DFT results

| compound | system | method | remark | gallium-71 quadrupolar coupling C_Q [MHz] |
|---|---|---|---|---|
| amorphous-phase InGaZnO$_4$ | Ga atom (bonded to 4 O; 3.02 Å from the defect) at an O vacancy holding one H (charge -1; as H on metal; the missing O was bonded to 1 Ga and 2 Zn; nearest metals Zn at 1.9 Å, Ga at 2.0 Å, Zn at 2.1 Å, Ga at 2.6 Å and Zn at 2.9 Å) | LAK on r2SCAN geometries | such values missed their lab check; a learned potential made the glass; metals trap two of the electrons, and in HSE06 such forms are almost never as stable as charge +1; includes a lasting rearrangement of the glass | -17.0 |